First-principles data

Formula; Space group; Functional; Volume [Å³/atom]
rhombohedral Sc4CuAgAu2; R-3m, no. 166; r2SCAN; 18.9
orthorhombic BaPtZn2Ga; Imm2, no. 44; r2SCAN; 21.5